We ran r2SCAN on Ga5CoSc3 (No. 38) and found that its states at the Fermi level per eV per atom of its element (Sc 3d) is 0.33, its states at the Fermi level per eV per atom of its element (Co 3d) is 0.38, its states at the Fermi level per eV per atom of its element (Ga 4s) is 0.011 and its states at the Fermi level per eV per atom of its element (Ga 4p) is 0.096.

When Zn6Ag6Y (No. 71) is calculated with r2SCAN, the states at the Fermi level per eV per atom of its element (Y 4d) is 1.23, the states at the Fermi level per eV per atom of its element (Ag 4d) is 0.048 and the states at the Fermi level per eV per atom of its element (Zn 3d) is 0.007.

We ran r2SCAN on CuPtCa2 (No. 11) and found that its states at the Fermi level per eV per atom of its element (Ca 3d) is 0.24, its states at the Fermi level per eV per atom of its element (Pt 5d) is 0.11 and its states at the Fermi level per eV per atom of its element (Cu 3d) is 0.048.

When Ni2LuO4 (No. 227) is calculated with r2SCAN+U, the states at the Fermi level per eV per atom of its element (Lu 5d) is 0.075, the states at the Fermi level per eV per atom of its element (Lu 4f) is 0.044, the states at the Fermi level per eV per atom of its element (Ni 3d) is 0.47 and the states at the Fermi level per eV per atom of its element (O 2p) is 0.59.

We ran r2SCAN+U on EuAmZrTiO6 (F-43m) and found that its states at the Fermi level per eV per atom of its element (Eu 5d) is 0.002, its states at the Fermi level per eV per atom of its element (Eu 4f) is 0.73, its states at the Fermi level per eV per atom of its element (Am 6d) is 0.002, its states at the Fermi level per eV per atom of its element (Am 5f) is 0.37, its states at the Fermi level per eV per atom of its element (Zr 4d) is 0.005 and its states at the Fermi level per eV per atom of its element (Ti 3d) is 0.012.

When Al8RhCo2 (No. 71) is calculated with r2SCAN, the states at the Fermi level per eV per atom of its element (Co 3d) is 0.38, the states at the Fermi level per eV per atom of its element (Rh 4d) is 0.16 and the states at the Fermi level per eV per atom of its element (Al 3p) is 0.13.

When AlCaSr2Ge2 (No. 72) is calculated with r2SCAN, the states at the Fermi level per eV per atom of its element (Sr 4d) is 0.49, the states at the Fermi level per eV per atom of its element (Ca 3d) is 0.33, the states at the Fermi level per eV per atom of its element (Al 3p) is 0.17, the states at the Fermi level per eV per atom of its element (Ge 4s) is 0.022 and the states at the Fermi level per eV per atom of its element (Ge 4p) is 0.099.

We ran r2SCAN on InCuBa3 (No. 12) and found that its states at the Fermi level per eV per atom of its element (Ba 5d) is 0.69, its states at the Fermi level per eV per atom of its element (Cu 3d) is 0.035, its states at the Fermi level per eV per atom of its element (In 5s) is 0.040 and its states at the Fermi level per eV per atom of its element (In 5p) is 0.80.

We ran r2SCAN+rVV10 on Ba6AsTe2I3 (No. 12) and found that its states at the Fermi level per eV per atom of its element (Ba 5d) is 0.70, its states at the Fermi level per eV per atom of its element (As 4s) is 0.001, its states at the Fermi level per eV per atom of its element (As 4p) is 0.048, its states at the Fermi level per eV per atom of its element (Te 5s) is 0.001, its states at the Fermi level per eV per atom of its element (Te 5p) is 0.035 and its states at the Fermi level per eV per atom of its element (I 5p) is 0.032.

We ran r2SCAN on PdPtZnAl (F-43m) and found that its states at the Fermi level per eV per atom of its element (Pd 4d) is 0.28, its states at the Fermi level per eV per atom of its element (Pt 5d) is 0.30, its states at the Fermi level per eV per atom of its element (Zn 3d) is 0.009 and its states at the Fermi level per eV per atom of its element (Al 3p) is 0.42.

We ran r2SCAN on SnAl2Ni8 (No. 12) and found that its states at the Fermi level per eV per atom of its element (Ni 3d) is 0.85, its states at the Fermi level per eV per atom of its element (Al 3p) is 0.26, its states at the Fermi level per eV per atom of its element (Sn 5s) is 0.073 and its states at the Fermi level per eV per atom of its element (Sn 5p) is 0.23.

We ran r2SCAN on Rh3Ca2Si5 (No. 15) and found that its states at the Fermi level per eV per atom of its element (Ca 3d) is 0.21, its states at the Fermi level per eV per atom of its element (Rh 4d) is 0.29 and its states at the Fermi level per eV per atom of its element (Si 3p) is 0.23.

When InAu3Ca3 (No. 12) is calculated with r2SCAN, the states at the Fermi level per eV per atom of its element (Ca 3d) is 0.41, the states at the Fermi level per eV per atom of its element (Au 5d) is 0.058, the states at the Fermi level per eV per atom of its element (In 5s) is 0.073 and the states at the Fermi level per eV per atom of its element (In 5p) is 0.79.

We ran r2SCAN+rVV10 on Ta2MnSe2S4 (No. 9) and found that its states at the Fermi level per eV per atom of its element (Mn 3d) is 0.42, its states at the Fermi level per eV per atom of its element (Ta 5d) is 1.39, its states at the Fermi level per eV per atom of its element (Se 4p) is 0.27 and its states at the Fermi level per eV per atom of its element (S 3p) is 0.17.

When Ni3CoLa2Sb4 (No. 115) is calculated with r2SCAN, the states at the Fermi level per eV per atom of its element (La 5d) is 0.33, the states at the Fermi level per eV per atom of its element (La 4f) is 0.075, the states at the Fermi level per eV per atom of its element (Co 3d) is 0.28, the states at the Fermi level per eV per atom of its element (Ni 3d) is 0.32, the states at the Fermi level per eV per atom of its element (Sb 5s) is 0.025 and the states at the Fermi level per eV per atom of its element (Sb 5p) is 0.20.

We ran r2SCAN on AgHf4N2 (No. 63) and found that its states at the Fermi level per eV per atom of its element (Hf 5d) is 0.45, its states at the Fermi level per eV per atom of its element (Ag 4d) is 0.081 and its states at the Fermi level per eV per atom of its element (N 2p) is 0.062.